Computed values

We ran r²SCAN on ThCuP$_{2}$(102) surface (P4/nmm) (remark: on (102), nearest to P and Th) and found that its r²SCAN barrier height ΔE‡ for dissociating adsorbed NH$_{3}$ is 0.51 eV, its energy of the NH$_{3}$ dissociation transition state with the r2SCAN functional is -0.57 eV and its DFT-r2SCAN energy of side-by-side NH$_{3}$ dissociation products is -1.94 eV.